Simulation summary

Q: What does r2SCAN+rVV10 give for Ba₂IrPdN in P4/mmm?
A: The permittivity at 633 nm (ε1) is 3.1 and the permittivity at 633 nm (ε2) is 14.

Q: What does r2SCAN+rVV10 give for Ba₂AlBi₂ in Ibam?
A: The permittivity at 633 nm (ε1) is 9.9 and the permittivity at 633 nm (ε2) is 10.